Calculated properties

We ran r²SCAN on neutral antisite arsenic on the indium sublattice (site 2 of 4) in In$_{7}$AsSb$_{6}$ in I$\bar{4}$m2, No. 119 (28-atom cell) and found that its average outward breathing displacement of the defect's nearest neighbours is -0.024 Å and its maximum displacement of a host atom from its unrelaxed position is 0.026 Å.
When a neutral missing oxygen atom (next to 1 Pd) in radium palladium oxide Ra$_{2}$PdO$_{3}$ in Immm, No. 71 (30-atom cell) is calculated with r²SCAN, the average outward breathing displacement of the defect's nearest neighbours is -0.247 Å and the maximum displacement of a host atom from its unrelaxed position is 0.300 Å.
We ran r²SCAN on a neutral Nb vacancy in Ta3NbC2N2 in P3m1 (32-atom cell) and found that its average outward breathing displacement of the defect's nearest neighbours is 0.136 Å and its maximum displacement of a host atom from its unrelaxed position is 0.369 Å.
We ran r²SCAN on a neutral missing nickel atom (site 5 of 5) in intermetallic PtPd$_{2}$Ni$_{5}$ in Pmm2, No. 25 (32-atom cell) and found that its average outward breathing displacement of the defect's nearest neighbours is -0.020 Å and its maximum displacement of a host atom from its unrelaxed position is 0.095 Å.